{"compound": "Ag3Sn4", "space_group": "C2/m", "method": "DFT-r2SCAN", "colour CIELAB (L*)": 92, "colour CIELAB (a*)": 0.00, "colour CIELAB (b*)": 3, "colour CIELAB (C*)": 3}
{"compound": "AlAu2Sc3", "space_group": "P4/mmm", "method": "DFT-r2SCAN", "colour CIELAB (L*)": 76, "colour CIELAB (a*)": 3, "colour CIELAB (b*)": 7, "colour CIELAB (C*)": 8}